Simulation summary

According to r2SCAN, averaged at 300 K, over all directions, LiTbS$_{2}$ (R$\bar{3}$m) has an avg. m$_{h}$* of 0.91 mₑ.